ScNiC2 in P4/nmm, (100)-oriented surface, 6.7 Å thin film
functional: PBEsol
calculated band gap: 0.0 eV

NiF3, (11-20) film, about 10 Å thick, with H for the outermost F
functional: HSE03
calculated band gap: 1.1 eV

Sc3InSi4O14 in R-3m
functional: DD-RSH-CAM
calculated band gap: 6.3 eV

HfZrCu3 in Cmcm, (001) surface, 8.4 Å film
functional: HSE06
calculated band gap: 0.0 eV

Ru3RhPt2 in P3m1, (11-20)-oriented surface, 6.8 Å thin film
functional: HSE03
calculated band gap: 0.0 eV

VW in Cmmm
functional: HSE06
calculated band gap: 0.0 eV

ZrSnSe4 in Imm2
functional: HSE06
calculated band gap: 0.9 eV

CaIrFeGe2 in I-4m2, (100)-oriented surface, 4.1 Å thin film
functional: r2SCAN
calculated band gap: 0.0 eV

CsAuC2 in P4/mmm, (110)-oriented surface, 13.4 Å thin film
functional: r²SCAN+rVV10+SOC
calculated band gap: 1.5 eV

Cu2SiSSe2 in Cmc21
functional: evGW0@PBEsol
calculated band gap: 1.7 eV

Ag3Cu in R-3m
functional: vdW-DF-cx
calculated band gap: 0.0 eV

zinc-blende ZnS in F-43m
functional: HSE06
calculated band gap: 3.3 eV
expt.: band gap 3.6 eV (β, 0 K)

Hf3S2Se2Te2 in C2, sheet, 2 layers
functional: r²SCAN+D3(BJ)
calculated band gap: 0.6 eV

Ti5Rh4Pt in P4/mmm, (101)-oriented surface, 8.6 Å thin film
functional: HSE06
calculated band gap: 0.0 eV

Co2Ag3Al3 in Cm, (010)-oriented surface, 4.3 Å thin film
functional: HSE03
calculated band gap: 0.0 eV

NiCu4 in I4/m
functional: OFR2
calculated band gap: 0.0 eV
expt.: Cu0.8Ni0.2 (alloy): band gap 0 eV (metallic, no gap)

LiYbCu2P2 in P-3m1, (10-10)-oriented surface, 6.8 Å thin film
functional: HSE06
calculated band gap: 0.0 eV

Fe5Ir in Cmmm
functional: r2SCAN
calculated band gap: 0.0 eV

AgPSe in Pnma
functional: HSEsol
calculated band gap: 0.0 eV

Nb4InC2Se in P-6m2, (11-20)-oriented surface, 4.8 Å thin film
functional: HSEsol
calculated band gap: 0.0 eV

Co4In4Sn2BiSb in Pm
functional: r²SCAN-L
calculated band gap: 0.0 eV

IrSbP in P21/c
functional: rVV10
calculated band gap: 1.0 eV

HfRhNiZn in I-4m2, (100)-oriented surface, 8.1 Å thin film
functional: HSE06
calculated band gap: 0.0 eV

HfRuFeGa in F-43m
functional: HISS
calculated band gap: 0.0 eV